At the PBEsol level, TlNO$_3$ [Pnma] shows an enthalpy of formation of -0.64 eV/atom. Measurements on TlNO3 (orthorhombic, Pnma) find a formation enthalpy of -0.502 eV/atom (298 K).

According to HSE06+D3, ZnMnS2 [P3m1] has a magnetic moment of 0.00 μB per atom.